r2SCAN+U run on yttrium cobalt aluminum oxide Y2CoAlO6 (R-3) finished: magnetic moment per atom = 0.00 μB per atom
r²SCAN run on thallium strontium oxide Tl2SrO2 (R-3m) finished: magnetic moment per atom = 0.00 μB per atom